| formula | symmetry | method | clamped-ion permittivity ε<sub>∞</sub> computed with the r2SCAN functional |
|---|---|---|---|
| NaCuIn2Te4 | I-42m | r2SCAN | 9.28 |
| TaHfBaKO<sub>6</sub> | F-43m, No. 216 | r2SCAN | 4.47 |
| ThSrAs<sub>2</sub> | Fd-3m, No. 227 | r2SCAN | 11.39 |
| TiSc<sub>4</sub>O<sub>8</sub> | Cm, No. 8 | r2SCAN | 4.19 |
| MgWO4 | P-1 | r2SCAN | 2.62 |
| W<sub>3</sub>Te<sub>2</sub>S<sub>4</sub> | Fmm2, No. 42 | r2SCAN | 11.55 |
| Ga<sub>2</sub>ZnGeP<sub>4</sub> | I-42m, No. 121 | r2SCAN | 9.92 |
| AlSi<sub>2</sub>As | R3m, No. 160 | r2SCAN | 10.42 |
| GaKTe<sub>2</sub> | I4/mcm, No. 140 | r2SCAN | 6.87 |
| InBa<sub>4</sub>Sb<sub>3</sub>O<sub>12</sub> | P4/mmm, No. 123 | r2SCAN | 5.52 |
| half-Heusler FeTaSb | F-43m, No. 216 | r2SCAN | 19.40 |
| Nb3TeIBr3Cl3 | P-3m1 | r2SCAN | 6.22 |